r2SCAN molecular dynamics gives a recoiling Se atom in WSe2 (2H polytype, bonded to 3 W, 150-atom cell at 0 K, at r2SCAN+rVV10's lattice, kicked about 3° off [0001], 47° from pointing at a bonded neighbour, on a line that passes 0.2 Å from the Se atom 3.3 Å ahead, one trajectory after a recoil of 42.8 eV) a distance of the struck atom from its site (at 5.55 fs) of 0.56 Å, a distance of the struck atom from its site (at 9.05 fs) of 0.89 Å, a distance of the struck atom from its site (at 12.86 fs) of 1.23 Å, a distance of the struck atom from its site (at 18.88 fs) of 1.66 Å, a distance of the struck atom from its site (at 27.62 fs) of 2.01 Å and a distance of the struck atom from its site (at 41.89 fs) of 2.19 Å.